Calculated properties

[HISS] O interstitial near the polar-face interfaces of SiO2 on 4H-SiC, model 3, Si-face 4H-SiC(0001)/SiO2 interface 1, 4.6 Å on the 4H-SiC side, 1 C + 1 Si coordination for charge 0, 3 Si coordination for charge -2 (remark: one site in one model; the same calculation in HSE06 missed its lab check): disproportionation energy U_eff for 2 D^q → D^(q+1) + D^(q−1), q = -1 = -1.51 eV
[r2SCAN] polar orthorhombic (Pca21) Hf0.5Zr0.5O2 with Al on 6.25% of the cation sites and compensating vacancies on 1.56% of the O sites, (001) film at +1% biaxial strain, one quasi-random Hf15Zr15Al2O63 cell, lowest unconstrained path found for polarization reversal in 32 formula units (remark: not checked against measurements; the path passes a structure below both polar states): ΔE_sw (switching barrier) = 12.0 meV per formula unit
[PBEsol ΔSCF on r²SCAN+rVV10 geometries] adsorbate-free Rh(111), Co atom (bonded to H, 4 C and Co, and to Rh of the surface) of intact adsorbed dicobalt hexacarbonyl tert-butylacetylene, adsorbed at a surface density of 1.01 × 10¹⁴ per cm² (remark: not checked against measurements; partly dissociated, with a bond stretched by over 18%; at best metastable, as a reacted form is lower; less sure for a transition metal in a compound): core-level Co 2p3/2 binding-energy shift (relative to Co bonded to 5 C and Co in gaseous CCTBA, after adding the adsorbate-free surface's work function) = -2.70 eV
[HSE06-D3(BJ)//r²SCAN+rVV10] α-AlF3(01-12) at its sixfold site, reaction Al* + 3 F* + 3 SiH4(g) → Al vacancy + AlH3(g) + 3 SiH3F(g) at a top Al atom (originally bonded to 6 F), 1.92 nm² cell (remark: r2SCAN+rVV10 missed its lab check on which materials etch): energy change of the overall reaction per etched atom = 7.12 eV
[rev-vdW-DF2] adsorbed layer of F atoms on Al-terminated Ni2Al3(10-11), slab cell with a surface area of 1.21 nm² (remark: the surface itself rearranges): work function at a coverage of 12.4 per nm² = 4.96 eV, average Bader charge per adsorbate at a coverage of 12.4 nm⁻² = -0.93 e, work function at a coverage of 17.4 per nm² = 4.99 eV, average Bader charge per adsorbate at a coverage of 17.4 nm⁻² = -0.92 e
[r2SCAN] fluorine substituting for oxygen in amorphous InGaZnO4 generated with a cooling rate of 3 K/ps, +1 charge state, F as fluoride coordinated to Ga (2.11 Å) and In (2.19 Å) (remark: a learned potential made the glass): highest defect-mode frequency in the harmonic, fixed-host approximation = 339 cm^-1, net atomic charge of that F from Bader analysis = -0.80 e
[optB86b-vdW on r²SCAN geometries] Ir (Fm-3m), Sb diffusing by the vacancy mechanism, substituting for Ir, as a complex with a vacant Ir site (remark: the same calculation in r2SCAN missed its lab check on differences between solutes): activation energy of diffusion with equilibrium vacancies = 3.77 eV, activation energy for diffusion with a frozen-in vacancy concentration = 2.01 eV
[ωB97M-V//r²SCAN+rVV10] amorphous SiO2 film surface carrying 4.1 fluorine atoms per nm², ligand transfer F* + SOCl2 → Cl* + SOFCl, which hands Cl to a top Si atom (originally bonded to 3 O and 1 F), 1.45 nm² slab cell (remark: r2SCAN+rVV10 missed its lab check on barriers; one patch of a glass that a learned potential made; the surface is metastable, as it has a lower form): activation barrier relative to the adsorbed state = 2.44 eV, TS energy relative to separated reactants = 1.95 eV, E_TS − E_products(ads) = 2.00 eV, largest cumulative energy rise from any state to a later one on the reaction and desorption pathway = 2.44 eV
[r²SCAN+rVV10] H monomer on Al(100): d_TS(ad–Al), shortest, lowest-barrier hop = 1.60 Å, height h at the TS of the most favorable hop, above the top atom of the clean surface = 1.52 Å, abs(μ_spin) on the adatom (Hirshfeld, easiest-hop saddle) = 0.00 μ_B
[TASK] an As vacancy near the interface of Al2O3 on cation-terminated In0.5Ga0.5As(001), 4.9 Å into the In0.5Ga0.5As from interface 1, the upper cation-terminated (001) face of In0.5Ga0.5As against Al2O3, at a site bonded to 2 Ga + 2 In (remark: one site in one model; the defect moves or rebonds away from this site; includes a wider rearrangement of the stack; the same calculation in HSE06 missed its lab check): disproportionation energy U_eff for 2 D^q → D^(q+1) + D^(q−1), q = -2 = -0.04 eV
[RPBE//rev-vdW-DF2] CH3C(CH)NH2 on the Co/Si-terminated (110) surface of CoSi2 (remark: the same calculation in rev-vdW-DF2 missed its lab check): formation energy w.r.t. CH4(g) + NH3(g) + H2(g) = 3.40 eV
[r²SCAN on HSE06 geometries] GaN, Mn_Ga-F_i associate, charge -1, spin 2, about Cs symmetry, nucleus: Mn with 1 F at 1.82 Å and 4 N at 1.95 to 2.08 Å, part of the defect and with the most spin (remark: not checked against measurements): ⁵⁵Mn quadrupole coupling constant C_Q = 18.2 MHz
[HSE06] two adjacent substitutional C atoms on Se sites within the same Se layer of suspended single-layer 2H-WSe2 (remark: such values missed their lab check): (-/2-) defect level above the top of the valence band = 2.25 eV, (-/2-) defect level below the bottom of the conduction band = -0.18 eV, (-1/-2) transition level referenced to vacuum = -3.22 eV
[r2SCAN] a Si dangling bond (backed by two O and one Ge) near the interface of SiO2 on Ge(001), 1.1 Å into the amorphous SiO2 from interface 2, total charge 0, reaction: Si• + H2 → Si-H + H (remark: one path at one site in one model; the bonds that change differ from those named; the released atom ends up bonded, not free; an end point may not be fully relaxed; the path dips below its start; the same calculation in HSE06 missed its lab check): forward reaction barrier = 1.62 eV, reaction energy, ΔE = 0.22 eV
[HISS + one-dimensional multiphonon theory with HSE06 coupling] ordered Hf0.5Zr0.5O2 (Pc), Si_Hf, overall spin moment 0 μB when the defect charge is 0, 1 μB when it is -1, metastable arrangement when it is -1 (remark: it has rearranged away from the named sites; from an extrapolated curve; such values missed their lab check badly, and real capture can be far faster): electron capture cross-section σ_n at 300 K via direct multiphonon emission, defect charge q = 0 before capture = 3.7e-15 cm²
[LAK ΔSCF on r²SCAN geometries] amorphous In-Ga-Zn oxide (In:Ga:Zn = 5:1:3), metal with a share of the trapped electrons at an O vacancy (charge 0) (remark: not checked against measurements; a learned potential made the glass; some sites may ionize in a larger cell; some sites aren't minima in HSE06): In 3d binding energy minus its mean value in the defect-free film (averaged over 22 In sites) = -0.27 eV, In 3d BE shift vs. the defect-free film's In mean (lowest of 22 In sites) = -0.74 eV, In 3d binding energy minus its mean over In atoms in the defect-free film, highest of 22 sites where the atom in question is In = 0.16 eV, In 3d XPS BE shift variability between sites where the probed atom is In (1 SD, n = 22) = 0.25 eV, mean shift in In 3d core-electron binding energy (ΔCEBE) across the 9 sites whose first coordination shell is 4 O, measured from the In average in the defect-free film = -0.26 eV
[r²SCAN+rVV10] isolated F adatom on clean wurtzite ZnO(10-10) (remark: this method missed its lab check on barriers; may depend on the cell and k-mesh): hopping barrier along the easiest diffusion direction = 0.398 eV, surface migration energy by the hopping mechanism, second easiest direction = 1.733 eV
[harmonic transition-state theory on optB88-vdW//rev-vdW-DF2] the reaction NiCp(NO)* → Ni(Cp)* + NO* on Si-terminated NiSi2(111) precovered with 7.8 H per nm², 1.15 nm² cell (remark: the same calculation in rev-vdW-DF2 missed its lab check on clean surfaces' barriers; the layer rearranges into a higher form than its reference, and a lower one may exist; may be too fast, as any rise to the separated fragments isn't counted): decadic logarithm of the forward rate coefficient in s⁻¹ at 200 °C = 6.4, decadic logarithm of the forward rate coefficient in s⁻¹ at 300 °C = 7.5, decadic logarithm of the forward rate coefficient in s⁻¹ at 400 °C = 8.3, decadic logarithm of the reactive sticking coefficient at 300 °C in the absence of blocking by the layer = -5.1
[HSE06] monoclinic HfO2 (P21/c), Lu_Hf-Sn_Hf associate, charge +1, spin 1, about C1 symmetry, nucleus: Sn with 6 O at 2.00 to 2.14 Å, part of the defect, 4.49 Å from the atom with the most spin (remark: the isotropic part lacks core polarization): principal ¹¹⁹Sn hyperfine coupling constant of smallest magnitude = 51.1 MHz, principal ¹¹⁹Sn hyperfine coupling constant of intermediate magnitude = 52.3 MHz, principal ¹¹⁹Sn hyperfine coupling constant of largest magnitude = 61.5 MHz
[r2SCAN] BAs (F-43m), stretched equally in all directions within (100), thickness unconstrained: ε_⊥ at biaxial strain ε_∥ = 24% = -16.6 %, ε_⊥ at biaxial strain ε_∥ = 26% = -19.2 %, ε_⊥ at biaxial strain ε_∥ = 28% = -23.4 %
[r²SCAN+rVV10] CoCp(CO)2 adsorbed on a free monolayer of h-BN, molecular adsorption, coverage 0.74 nm⁻²: total Bader charge summed over the adsorbate atoms, net of nuclear charge = -0.01 e, vacuum level shift upon adsorption = -0.30 eV
[HISS] interstitial O near the interface of amorphous Al2O3 on amorphous SiO2, 2.7 Å into the amorphous Al2O3 from interface 1, bonded to 1 Al + 1 Si at charge 0, bonded to 3 Al at charge -2, Fermi level at the VBM of amorphous Al2O3, against O2 molecules (remark: one site in one model; its depth differs with its charge; not checked against measurements): E_f (q = -1) = 4.01 eV
[r2SCAN] amorphous indium gallium zinc oxide with an atomic ratio of In:Ga:Zn = 10:1:1, O atom (bonded to 4 In; 3.08 Å from the defect) at an O vacancy holding one H (charge -1; as H on metal; the missing O was bonded to 2 In and 1 Ga; nearest metals In at 1.6 Å, In at 2.1 Å, Ga at 2.4 Å, Zn at 3.6 Å and In at 3.9 Å) (remark: such values missed their lab check; a learned potential made the glass; it may ionize in a larger cell; metals trap two of the electrons, and in HSE06 such forms are almost never as stable as charge +1): C_Q (e²qQ/h) of ¹⁷O = -2.96 MHz, η (EFG) = 0.57
[r²SCAN ΔSCF on r²SCAN+rVV10 geometries] pristine C54 TiSi2(001), Al atom (in CH3AlCl2; bonded to C and 2 Cl, and to 2 Si and 2 Ti of the surface) of reacted AlMeCl2 (inserted into a surface bond), adsorbed at a surface density of 0.64 × 10¹⁴ per cm² (remark: not checked against measurements; the thin slab distorts; the surface is metastable, as it has a lower form; other products may be lower): core-level Al 2p3/2 binding-energy shift (relative to Al bonded to C and 2 Cl in gaseous AlMeCl2, after adding the adsorbate-free surface's work function) = -3.60 eV, initial-state part of the Al 2p3/2 shift (relative to Al bonded to C and 2 Cl in gaseous AlMeCl2, after adding the adsorbate-free surface's work function) = -0.30 eV, final-state (screening) part of the Al 2p3/2 shift (relative to Al bonded to C and 2 Cl in gaseous AlMeCl2, after adding the adsorbate-free surface's work function) = -3.30 eV
[r²SCAN with a full core hole] amorphous In-Ga-Zn oxide (In:Ga:Zn = 3:1:2), O atom (of a hydroxyl; neighbours Zn at 2.08 Å (which has 5 O), In at 2.16 Å (6 O); H at 0.976 Å; 0.98 Å from the defect) at interstitial H (charge +1; as a hydroxyl; nearest metals In at 2.4 Å, In at 2.4 Å, Ga at 2.4 Å, Zn at 2.6 Å and Zn at 3.2 Å), 1 eV broadening, energy scale calibrated to ZnO's measured peak (remark: not checked against measurements; a learned potential made the glass): O K-edge absorption intensity at the top of peak 1 of 2 (as a cross section) = 1.34 Mb, cross section at the 2nd of 2 maxima in the O K-edge NEXAFS = 0.82 Mb
[rev-vdW-DF2] N2H4 on Mo(110) with 6.2 preadsorbed I atoms per nm², slab cell with a surface area of 1.12 nm²: q_Bader(ads) = 0.05 e, adsorption-induced work function shift Δφ = -0.29 eV, top harmonic vibrational frequency of the adsorbed species = 3328 cm^-1
[LAK on r²SCAN geometries] 4H-SiC (P63mc) with Tl on 2.78% of the C sites (1.3×10²¹ cm⁻³), periodic array of neutral dopants, site beside 4 Si (hexagonal), at the undoped r2SCAN lattice, site symmetry 3m, no spin-orbit coupling (remark: not checked against measurements; another form is close in energy, and other methods may prefer it): calculated Ē_IB,maj − E_VBM of the lowest in-gap impurity band = 1.23 eV, calculated lower band edge of the lowest impurity band in the majority-spin channel inside the gap, above the valence-band top = 1.03 eV, calculated E_IB,top − E_VBM for the lowest majority-spin in-gap impurity band = 1.35 eV, electron occupancy of the lowest spin-up (majority) impurity band in the gap = 100 %, Tl site-projected fraction of the lowest majority-channel impurity band in the gap = 33 %, Tl-neighbor share of the lowest majority-spin in-gap impurity band = 28 %
[r²SCAN+rVV10//rev-vdW-DF2] SiH4* → SiH3* + H* on acac-precovered Ru(10-15) (1.8 acac/nm²), 1.69 nm² cell, acac: acetylacetonate (remark: the same calculation in rev-vdW-DF2 missed its lab check on clean surfaces' barriers): E_a of the reverse step, with the products adsorbed apart as the reference = 0.30 eV, E_TS relative to the gas-phase reactant = -3.66 eV
[binary-encounter-Bethe (BEB) theory on G0W0 levels//ωB97X-D3(BJ)] gaseous MgCp(SH), name: (cyclopentadienyl)(sulfanyl)magnesium (remark: not checked against measurements): electron-impact total ionization cross section (TICS) at 10 eV = 0.453 Å², electron-impact total ionization cross section (TICS) at 12 eV = 1.92 Å², electron-impact total ionization cross section (TICS) at 15 eV = 4.40 Å², electron-impact total ionization cross section (TICS) at 20 eV = 8.67 Å², electron-impact total ionization cross section (TICS) at 30 eV = 14.4 Å², electron-impact total ionization cross section (TICS) at 50 eV = 18.5 Å²
[HISS] Cl-decorated Si dangling bond with one back bond each to Ge, O and Si near the interface of the HfO2/SiO2 stack with Si0.5Ge0.5(001) coherently strained to Si, 0.4-Å depth in Si0.5Ge0.5 relative to interface 4, where the lower (001) face of Si0.5Ge0.5 meets SiO2 (remark: one site in one model; the site was built around H, so may be tight; a lower structure may be missing; not checked against measurements): passivation reaction energy relative to Cl2 molecules, with the Fermi level at Si0.5Ge0.5 midgap (negative if exothermic) = -3.20 eV, passivation energy ΔE_pass with HCl as precursor and 1/2 H2 as by-product (negative = exothermic), E_F at midgap of Si0.5Ge0.5 = -2.18 eV
[HSE06 ΔSCF on r²SCAN geometries] amorphous In-Zn oxide (In:Zn = 2:1), In atom (with a share of the trapped electrons; neighbours O at 2.14, 2.16, 2.21 and 2.62 Å; nearest metal Zn at 2.65 Å; 3.39 Å from the defect) at interstitial H (charge -1; as a hydroxyl; nearest metals Zn at 2.4 Å, Zn at 2.6 Å, In at 2.7 Å, In at 2.8 Å and In at 2.8 Å) (remark: not checked against measurements; a learned potential made the glass; it may ionize in a larger cell; metals trap two of the electrons, and in HSE06 such forms are almost never as stable as charge +1; without the cell's charged background, about 0.2 eV higher per unit of positive charge): In 3d BE shift vs. mean In BE of the defect-free film = -0.53 eV
[HISS + transition-state theory with r²SCAN prefactors] O vacancy in amorphous In2O3 (in cells of 150 atoms), average over sites (remark: a learned potential made the glass; not checked against measurements; leaves out hops that are too fast for the theory, which lowers the mean): log10 rate constant (s⁻¹) at 100 °C for the lowest-barrier vacancy migration step, q = +2 = 3.6, log10 rate constant (s⁻¹) at 250 °C for the lowest-barrier vacancy migration step, q = +2 = 6.3, log10 rate constant (s⁻¹) at 400 °C for the lowest-barrier vacancy migration step, q = +2 = 7.7